Simulation summary

r²SCAN+rVV10 predicts that an adatom of Au on the S face on free-standing monolayer MoSSe (Janus 2H) (remark: not checked against measurements) has a binding energy of the free neutral atom to the sheet (positive if bound) of 1.08 eV.